Simulation summary

1. indium zinc oxide (amorphous, 1 In per 3 Zn), H atom (neighbours In at 1.75 Å (which has 4 O), Zn at 1.89 Å (4 O); nearest O at 2.25 and 2.69 Å) at an O vacancy holding two H (charge +2; as one H on metal and a hydroxyl; the missing O was bonded to 3 In and 1 Zn; nearest metals Zn at 1.7 Å, In at 2.0 Å, In at 2.6 Å, In at 3.0 Å and In at 3.6 Å): LAK on r²SCAN geometries (remark: such values missed their lab check, which had only other elements; a learned potential made the glass) NQCC C_Q for ²H 0.070 MHz, asymmetry parameter η of the electric field gradient tensor 0.12
2. amorphous mixed oxide of indium, gallium and zinc in the atomic proportions 1:3:2, Ga atom (bonded to 4 O; 3.59 Å from the defect) at interstitial H (charge -1; as a hydroxyl; nearest metals Ga at 2.3 Å, Zn at 2.5 Å, Zn at 3.0 Å, In at 3.2 Å and Zn at 3.4 Å): r2SCAN meta-GGA (remark: not checked against measurements; a learned potential made the glass; metals trap two of the electrons, and in HSE06 such forms are almost never as stable as charge +1; without the cell's charged background, about 0.2 eV higher per unit of positive charge; with the core hole its sign may differ) initial-state Ga 1s core-level binding energy shift relative to the Ga average in the defect-free film -0.41 eV, Ga 1s BE shift (initial state only, same atom, defective minus pristine) -0.07 eV
3. H3PO4 attack on an In(OH)F(H2O)-NHIn(OH)2(H2O) cluster representing InN with In–N bond rupture in aqueous medium, extra explicit waters: 3, etchant: 1 M, path: new group binds to the metal first: ωB97M-V/SMD//B3LYP-D4 (remark: this method missed its lab check; the metal has fewer neighbors than in many solids, so may react far more easily than its film; the metal may hold too few waters; ωB97M-V's barriers on metals are below measured ones; forms with a further bridge, which can be much lower, were left out) Gibbs free energy barrier at 25 °C (largest rise from the reactants or any preceding minimum, including off-path minima) 76.7 kJ/mol, log10 of the Eyring rate constant per bond (s⁻¹) at 25 °C and 1 M etchant -0.6
4. bare Ir(111), band of the skeletal bend at N bonded to two C and two Ir (mixed with the skeletal bend at Ir bonded to 9 Ir and N; the 3rd highest in wavenumber of 3 such; one mode per cell) at the reacting site after the step Hf(NMe2)4 → Hf(NMe2)3* + NMe2*, 1.0 nm² cell: r²SCAN+rVV10 (remark: not checked against measurements; the product may have lower forms) IR intensity per cell with the field normal to the surface 0.0 km/mol
5. amorphous In-Ga oxide (In:Ga = 2:1), O atom (bonded to 2 In and 1 Ga; 3.08 Å from the defect) at an O vacancy (charge +2; the missing O was bonded to 2 In and 1 Ga; nearest metals Ga at 2.6 Å, In at 2.6 Å, In at 2.8 Å, In at 3.2 Å and In at 3.4 Å): LAK on r²SCAN geometries (remark: such values missed their lab check; a learned potential made the glass; includes a lasting rearrangement of the glass) ¹⁷O NMR quadrupolar coupling parameter C_Q 5.55 MHz
6. amorphous mixed oxide of indium, gallium and zinc in the atomic proportions 2:3:1, O atom (bonded to 1 In, 2 Ga and 1 Zn; 3.90 Å from the defect) at interstitial H (charge -1; as H on metal; nearest metals Zn at 1.7 Å, Zn at 2.0 Å, In at 2.4 Å, In at 2.8 Å and Ga at 3.6 Å): r2SCAN meta-GGA (remark: not checked against measurements; a learned potential made the glass; usually not the lowest form at this charge; includes a lasting rearrangement of the glass; without the cell's charged background, about 0.2 eV higher per unit of positive charge; with the core hole its sign may differ) initial-state O 1s core-level binding energy shift relative to the O average in the defect-free film 0.02 eV, O 1s BE shift (initial state only, same atom, defective minus pristine) 0.01 eV
7. amorphous Si3N4 with 4.3 NH2 and 4.3 NH per nm², reaction NH2* + H2S → SH* + NH3 (surface group's replacement), simulation cell of area 1.16 nm²: r²SCAN+rVV10 (remark: one patch of a glass that a learned potential made; so low a frequency is only rough) lower bound on the imaginary frequency of the transition state 140 cm^-1
8. tetragonal hafnium(IV) oxide (HfO2) [#137], mode I cleavage on (100), tetragonal structure, cut between atomic planes 1.79 Å apart, mixed Hf–O termination on both sides: r²SCAN+rVV10 on r²SCAN geometries (remark: not checked against measurements) rigid W_sep (both faces together, unrelaxed) 5.49 J/m², ideal cleavage strength (rigid separation, estimated at the opening where the r2SCAN stress peaks) 38.1 GPa
9. gas-phase ion-pair formation e⁻ + Fe(C2Me2)(CO)4 → Fe(C2Me2)(CO)3⁻ + CO⁺ + e⁻, C2Me2: 2-butyne: B2GP-PLYP-D3(BJ)//ωB97X-D3(BJ) (remark: not checked against measurements; the double hybrid and the other functionals disagree; spin-contaminated) thermodynamic threshold (T = 0 K) 14.98 eV
10. bare Co(0001), reaction BH3 → BH2* + H* (dissociative adsorption), 0.84 nm² cell: r²SCAN+rVV10 (remark: this method missed its lab check on barriers) Ea from the adsorbed state 0.29 eV, saddle-point energy relative to the separated reactants -2.12 eV, backward reaction barrier 0.22 eV
11. α-Al2O3 [R-3c], Hg on Al's site, charge +1, spin 1, about C3 symmetry, nucleus: Al with 6 O at 1.83 to 2.03 Å, 2.82 Å from the atom with the most spin: HSE06 hybrid DFT (remark: the isotropic part lacks core polarization) a_iso(²⁷Al) -5.56 MHz, b(²⁷Al) = (A∥ − A_iso)/2 0.23 MHz
12. cubic hafnium(III) nitride (HfN) [#225], freestanding (111) thin film (t = 2.99 nm), thickness 23 atomic layers, two Hf-terminated surfaces, T = 300 K, I ∥ [1-21]: RPBE on rescaled r²SCAN geometries (remark: not checked against measurements; a slightly lower magnetic state may exist) ballistic conductance per unit width at E − EF = -0.2 eV 25.7 G₀/nm, ballistic conductance per unit width at E − EF = -0.1 eV 26.3 G₀/nm, ballistic conductance per unit width at E − EF = +0.1 eV 27.5 G₀/nm, ballistic conductance per unit width at E − EF = +0.2 eV 27.9 G₀/nm
13. non-crystalline GeSe, reaction Ge-Se + HF → Ge-F + H-Se of one molecule with one Ge-Se bond, initial state with the molecule next to one 2.55 Å bond chosen for a low-lying TS, where the attacked Ge has 2 Se neighbors and the leaving Se has 2 Ge, at 107° to that bond: r²SCAN+rVV10 (remark: a learned potential made the glass) Bader atomic charge Q of the attacked germanium centre 0.73 e, Bader charge of the leaving selenium -0.61 e, atoms-in-molecules (AIM) net charge of the molecule's fluorine -0.81 e, partial charge (Bader) on the transferred H 0.67 e
14. amorphous mixed oxide of indium, gallium and zinc in the atomic proportions 1:3:6, O atom (neighbours Zn at 2.04 Å (which has 4 O), Ga at 2.07 Å (5 O), In at 2.17 Å (5 O), In at 2.24 Å (6 O)), melt-quench model no. 6, without defects: r²SCAN ΔSCF (remark: not checked against measurements; a learned potential made the glass) O 1s binding energy relative to the average for oxygen in the defect-free film -0.28 eV
15. bare Cu(111), N atom (bonded to 2 C and Hf; N-C 1.45 Å, N-Hf 2.04 Å) of intact adsorbed Hf(NEtMe)4, coverage 0.67 per nm²: RPBE ΔSCF on r²SCAN+rVV10 geometries (remark: its lab check passed, but had no case like this) N 1s binding energy (referenced to the Fermi level, calibrated to one measured line) 397.89 eV
16. otherwise clean (110)-oriented InAs surface, reaction AsH2* → AsH* + H* (decomposition of an adsorbed fragment; the group's H moves to a surface As atom that is three or more bonds from its site) at two bonded surface atoms (In-AsH2 and As-H), surface supercell of 1.57 nm²: r²SCAN+rVV10 (remark: the surface rearranged as it relaxed) R(H-As) in the transition-state geometry, new bond 1.69 Å, transition-state interatomic distance of the As–H bond broken in the reaction 1.97 Å, lower bound on the imaginary frequency of the transition state 329 cm^-1
17. initial TS of Si–Ge bond oxidation in Si(GeH3)(OH)2–GeH3 (SiGe cluster model) by H2O2 in aqueous solution, 6 further explicit waters, etchant at 1 mol/L, multistep oxidation; at this point: Si-O forms and H transfer: ωB97M-V/SMD//B3LYP-D4 Si-Ge WBO (bond to leaving group) 0.89, intrinsic atomic orbital partial charge on the central silicon atom 1.16 e, IAO-derived partial atomic charge on the Ge being displaced 0.14 e, bond order (Wiberg) of the nascent Si–O bond 0.37
18. pristine Ge(001)(2×1), band of the bend of SiH bonded to two Cl and Ge (the higher in wavenumber of 2 such; one mode per cell) at the reacting site after the step SiH2Cl2(g) → SiHCl2* + H* (at the two atoms of one dimer (bare Ge and bare Ge)), simulation cell of 2.6 nm²: rev-vdW-DF2 (remark: the product may have lower forms) harmonic frequency 741 cm^-1
19. the transition state of the gas-phase silylation TaH3Cp2 + SiH4 → TaH3(SiH3)Cp + CpH, singlet path: ωB97X-D3(BJ) r_Ta–C (breaking bond) 2.29 Å, Mayer bond order of the breaking Ta–C bond 2.05, r_H–Si (breaking bond) 2.74 Å, Mayer bond order of the breaking H–Si bond 0.02, interatomic distance R(Ta-Si) of the incipient bond 2.76 Å, Mayer's bond order for the nascent tantalum-silicon bond 0.48
20. CH3NCH2* → CH3NCH* + H* on Al/Ru-terminated RuAl(110): rev-vdW-DF2 (remark: not checked against measurements) reaction energy E_rxn, non-interacting separate adsorbates -0.57 eV
21. heavily Te-doped InN (P6₃mc) at a doping level of 8.9×10²⁰ cm⁻³ (2.78% of N replaced), periodic dopants in the neutral charge state, lattice vectors of the r2SCAN-relaxed undoped host, spin-orbit effects omitted: HSE06 on r²SCAN geometries (remark: not checked against measurements) electron Fermi energy referenced to the conduction band edge 1.573 eV
22. hydroxylated rutile SnO2(110) at terminal and bridging OH coverages of 4.7 and 4.7 per nm², reaction O-H* + Hf(NMe2)4 → O-Hf(NMe2)3* + HNMe2 (first ligand exchange), surface supercell of 1.29 nm²: HSE06-D3(BJ)//r²SCAN+rVV10 (remark: not checked against measurements; charge probably enters the slab's conduction band, so it's sensitive to the k-mesh and method; sensitive to the slab's thickness) energy of reaction between isolated reactants and isolated products -1.91 eV, product desorption energy 0.33 eV
23. the reaction (CH3)3CNH2* → (CH3)3CNH* + H* on Mo(110) precovered with 2.7 CH2CHCH2 per nm², 1.12 nm² cell: harmonic transition-state theory on optB88-vdW//rev-vdW-DF2 (remark: the same calculation in rev-vdW-DF2 missed its lab check on clean surfaces' barriers; the barrier may be too high, as the path starts above the reactants' lowest state; any barrier to entering the layer is left out; may be too fast, as any rise to the separated fragments isn't counted) log10 of the probability of reaction per impinging gas molecule at 300 °C, provided the layer does not block it -2.0
24. α-quartz silicon(IV) oxide [#154], V_Si, M_tot = 0 μ_B at q = 0, M_tot = 1 μ_B at q = -1, metastable state at q = 0: r2SCAN meta-GGA (remark: may be a broken-symmetry spin state; one charge is never the lowest (negative U); the carrier's state changes on the way, so the curve is extrapolated; the carrier changes its orbital on the way; such barriers missed their lab check, and real ones can be far lower) Marcus electron-capture barrier, q = 0 1.67 eV
25. gallium zinc oxide (amorphous, 1 Ga per 2 Zn), O atom (neighbours Ga at 1.82 Å (which has 4 O), Zn at 1.95 Å (4 O), Zn at 1.96 Å (4 O)), melt-quench model no. 5, without defects: r2SCAN meta-GGA (remark: not checked against measurements; a learned potential made the glass) initial-state O 1s core-level binding energy shift relative to the O average in the defect-free film 0.08 eV
26. 4H-carborundum [#186], Ga_Si-Sc_Si pair, most stable geometry for each charge state: DD-r²SCAN (remark: the spin is unsure; not checked against measurements) lowest eigenvalue of the elastic dipole tensor in charge state 0 (positive for lattice expansion) 12.5 eV, middle principal value of the elastic dipole tensor Pij at q = 0 (positive = expands the crystal) 22.2 eV, P1 in the 0 charge state (elastic dipole principal values ordered P1 ≥ P2 ≥ P3, positive for dilatation of the crystal) 22.3 eV
27. hydroxylated hexagonal La2O3(0001), with 10.0 OH per nm², etch step HBr(g) → Br (on 2 La) + H (on 1 OH) (HBr splitting its H-Br bond, starting over La and O), in-plane cell area of 1.20 nm²: r²SCAN+rVV10 (remark: the surface has many forms, and lower ones may exist; the surface is metastable, as it has a lower form) theoretical E_gap (thin slab, incl. surface states, before reaction) 3.76 eV, theoretical Eg of the thin slab with adsorbed products, surface states included 4.21 eV
28. indium gallium oxide (amorphous, 1 In per 2 Ga), O atom (bonded to 3 Ga; 3.15 Å from the defect) at an O vacancy (charge 0; the missing O was bonded to 2 In and 1 Ga; nearest metals In at 1.8 Å, Ga at 1.8 Å, In at 2.5 Å, Ga at 3.6 Å and Ga at 3.6 Å): r2SCAN meta-GGA (remark: such values missed their lab check; a learned potential made the glass) ¹⁷O NMR quadrupolar coupling parameter C_Q 4.93 MHz, asymmetry parameter η of the electric field gradient tensor 0.28
29. first intermediate in the aqueous cleavage of the Si-N bond of Si(NHSiH3)(OH)2-NHSiH3 (a cluster model of silicon nitride) by OH⁻ with N(CH3)4⁺, 3 further explicit waters, etchant at 1 mol/L, its parts already together, associative path; at this point: adduct: ωB97M-V/SMD//B3LYP-D4 Si-N WBO (bond to leaving group) 0.68, intrinsic atomic orbital partial charge on the central silicon atom 1.76 e, IAO-derived partial atomic charge on the N being displaced -1.16 e
30. Cl on O's site in amorphous In2O3, at an O site originally bonded to In at 2.05 Å, In at 2.11 Å, In at 2.20 Å, In at 2.23 Å: HISS (remark: a learned potential made the glass; not checked against measurements; one site in one model) Fermi level, counted upwards from the conduction band minimum, at which the ion takes two electrons and parts into a neutral O vacancy and a distant ion (charge +1) 0.35 eV
31. reaction Ni(CH2CHCH2)(Cp)* → Ni(CH2CHCH)(Cp)* + H* on Ni-terminated δ-Ni2Si(100) (axes b < a < c) precovered with 3.8 Cl per nm², A = 1.05 nm²: optB88-vdW//rev-vdW-DF2 (remark: the same calculation in rev-vdW-DF2 missed its lab check on clean surfaces' barriers; the barrier may be too high, as the path starts above the reactants' lowest state; the layer rearranges into a higher form than its reference, and a lower one may exist; it binds differently on the clean surface) transition-state energy relative to that on the clean surface, both referenced to the gas phase 0.77 eV
32. molybdenite (moly disulfide) [#194], Cl_S, spin magnetic moments of 0 and 1 μB in charge states +1 and 0, respectively: HSE06 hybrid DFT E(+1/0) - E_VBM 0.85 eV, E_CBM - E(+1/0) 0.49 eV